DFT results

According to HSE06 on r²SCAN geometries, an O atom (bonded to 1 In, 2 Ga and 1 Zn at 1.87 to 2.20 Å) in amorphous indium gallium zinc oxide with an atomic ratio of In:Ga:Zn = 2:3:1 (non-defective cell, melt-quench realization 8) (remark: such values missed their lab check; a learned potential made the glass) has a ¹⁷O C_Q of 3.23 MHz.

At the LAK on r²SCAN geometries level, an O atom (bonded to 2 Ga and 1 Zn; to 2 Ga and 2 Zn without the defect; 3.77 Å from the defect) at interstitial H (charge -1; as H on metal; nearest metals Zn at 1.8 Å, In at 1.9 Å, Ga at 2.9 Å, Zn at 2.9 Å and In at 3.1 Å) in amorphous indium gallium zinc oxide with an atomic ratio of In:Ga:Zn = 1:4:1 (remark: such values missed their lab check; a learned potential made the glass; usually not the lowest form at this charge) shows a ¹⁷O C_Q of 4.81 MHz.

According to r2SCAN, an O atom (bonded to 2 Ga and 1 Zn at 1.85 to 1.90 Å) (the higher in coupling of 2 such) in amorphous gallium zinc oxide with an atomic Ga:Zn ratio of 2:1 (non-defective cell, melt-quench realization 3) (remark: such values missed their lab check; a learned potential made the glass) has a ¹⁷O C_Q of 5.74 MHz and an electric-field-gradient (EFG) asymmetry η of 0.15.

According to r2SCAN, an O atom (bonded to 3 In and 1 Ga; 2.83 Å from the defect) at an O vacancy (charge 0; the missing O was bonded to 2 In and 1 Ga; nearest metals Ga at 1.7 Å, In at 1.9 Å, In at 2.4 Å, In at 3.0 Å and Ga at 3.1 Å) in amorphous indium gallium oxide with an atomic In:Ga ratio of 2:1 (remark: such values missed their lab check; a learned potential made the glass) has a ¹⁷O C_Q of 3.48 MHz and an electric-field-gradient (EFG) asymmetry η of 0.85.

At the HSE06 on r²SCAN geometries level, an O atom (bonded to 3 In and 1 Zn; 2.50 Å from the defect) at an O vacancy holding two H (charge +2; as one H on metal and a hydroxyl; the missing O was bonded to 1 In and 2 Zn; nearest metals Zn at 1.9 Å, Zn at 2.0 Å, In at 2.1 Å, In at 3.3 Å and Ga at 3.4 Å) in amorphous In-Ga-Zn oxide (In:Ga:Zn = 3:1:2) (remark: such values missed their lab check; a learned potential made the glass) shows a ¹⁷O C_Q of 2.99 MHz.

According to HSE06 on r²SCAN geometries, an O atom (bonded to 2 In and 1 Ga; 2.98 Å from the defect) at interstitial H (charge -1; as H on metal; nearest metals In at 1.8 Å, Ga at 2.9 Å, Ga at 3.0 Å, Ga at 3.2 Å and Ga at 3.3 Å) in amorphous indium gallium oxide with an atomic In:Ga ratio of 1:1 (remark: such values missed their lab check; a learned potential made the glass; usually not the lowest form at this charge) has a ¹⁷O C_Q of 5.16 MHz.

According to r2SCAN, an O atom (bonded to 3 Ga; 3.44 Å from the defect) at interstitial H (charge +1; as a hydroxyl; nearest metals Ga at 2.4 Å, Ga at 2.5 Å, Ga at 2.9 Å, Ga at 3.1 Å and Zn at 3.3 Å) in amorphous gallium zinc oxide with an atomic Ga:Zn ratio of 5:1 (remark: such values missed their lab check; a learned potential made the glass) has a ¹⁷O C_Q of 6.12 MHz and an electric-field-gradient (EFG) asymmetry η of 0.41.

At the LAK on r²SCAN geometries level, an O atom (bonded to 1 In and 3 Zn; 3.97 Å from the defect) at interstitial H (charge -1; as a hydroxyl; nearest metals Zn at 2.4 Å, Zn at 2.4 Å, In at 2.6 Å, Zn at 2.7 Å and In at 2.9 Å) in amorphous In-Zn oxide (In:Zn = 1:5) (remark: such values missed their lab check; a learned potential made the glass; it may ionize in a larger cell; metals trap two of the electrons, and in HSE06 such forms are almost never as stable as charge +1) shows a ¹⁷O C_Q of 2.04 MHz.

At the HSE06 on r²SCAN geometries level, an O atom (bonded to 1 In, 1 Ga and 2 Zn; 2.54 Å from the defect) at an O vacancy holding two H (charge 0; as two H on metals; the missing O was bonded to 3 In and 1 Zn; nearest metals In at 2.0 Å, Zn at 2.3 Å, In at 2.5 Å, In at 2.5 Å and Zn at 2.6 Å) in amorphous In-Ga-Zn oxide (In:Ga:Zn = 2:1:3) (remark: such values missed their lab check; a learned potential made the glass) shows a ¹⁷O C_Q of 2.24 MHz.

According to r2SCAN, an O atom (bonded to 4 In at 2.09 to 2.42 Å) in amorphous In2O3 (defect-free, quenched sample 7) (remark: such values missed their lab check; a learned potential made the glass) has a ¹⁷O C_Q of -2.44 MHz and an electric-field-gradient (EFG) asymmetry η of 0.64.

According to LAK on r²SCAN geometries, an O atom (bonded to 4 In; 2.70 Å from the defect) at interstitial H (charge +1; as a hydroxyl; nearest metals In at 2.4 Å, Zn at 2.6 Å, In at 2.6 Å, In at 2.9 Å and Ga at 3.0 Å) in amorphous indium gallium zinc oxide with an atomic ratio of In:Ga:Zn = 3:1:1 (remark: such values missed their lab check; a learned potential made the glass) has a ¹⁷O C_Q of -1.78 MHz.

At the HSE06 on r²SCAN geometries level, an O atom (bonded to 4 Zn at 1.95 to 2.03 Å) (the lower in coupling of 2 such) in amorphous Ga-Zn oxide (Ga:Zn = 1:5) (defect-free, quenched sample 7) (remark: such values missed their lab check; a learned potential made the glass) shows a ¹⁷O C_Q of -1.73 MHz.

According to HSE06 on r²SCAN geometries, an O atom (bonded to 2 In and 2 Zn; 4.00 Å from the defect) at an O vacancy holding one H (charge -1; as H on metal; the missing O was bonded to 1 Ga and 2 Zn; nearest metals Ga at 1.6 Å, Zn at 1.7 Å, Zn at 2.3 Å, Zn at 3.1 Å and Zn at 3.2 Å) in amorphous indium gallium zinc oxide with an atomic ratio of In:Ga:Zn = 1:1:4 (remark: such values missed their lab check; a learned potential made the glass; metals trap two of the electrons, and in HSE06 such forms are almost never as stable as charge +1) has a ¹⁷O C_Q of 3.88 MHz.

According to r2SCAN, an O atom (bonded to 3 In and 1 Ga; 3.28 Å from the defect) at interstitial H (charge +1; as a hydroxyl; nearest metals Ga at 2.3 Å, In at 2.6 Å, In at 2.6 Å, Ga at 2.7 Å and Ga at 2.7 Å) in amorphous indium gallium oxide with an atomic In:Ga ratio of 1:2 (remark: such values missed their lab check; a learned potential made the glass) has a ¹⁷O C_Q of -2.44 MHz and an electric-field-gradient (EFG) asymmetry η of 0.85.

According to r2SCAN, an O atom (bonded to 3 In and 1 Zn; to 2 In and 1 Zn without the defect; 3.71 Å from the defect) at an O vacancy with one H 3.6 Å away (charge -1; as H on metal; the missing O was bonded to 2 In, 1 Ga and 1 Zn; the metals nearest to the vacant site are Zn at 1.8 Å, In at 1.8 Å, Zn at 2.5 Å, In at 2.7 Å and In at 3.5 Å) in amorphous indium gallium zinc oxide with an atomic ratio of In:Ga:Zn = 4:1:1 (remark: such values missed their lab check; a learned potential made the glass; it may ionize in a larger cell; metals trap two of the electrons, and in HSE06 such forms are almost never as stable as charge +1) has a ¹⁷O C_Q of -3.13 MHz and an electric-field-gradient (EFG) asymmetry η of 0.49.

At the LAK on r²SCAN geometries level, an O atom (bonded to 1 In and 2 Ga; 3.72 Å from the defect) at an O vacancy holding one H (charge +1; as H on metal; the missing O was bonded to 4 In; nearest metals In at 2.0 Å, In at 2.2 Å, In at 2.4 Å, In at 2.6 Å and In at 3.3 Å) in amorphous indium gallium oxide with an atomic In:Ga ratio of 3:1 (remark: such values missed their lab check; a learned potential made the glass) shows a ¹⁷O C_Q of 2.41 MHz.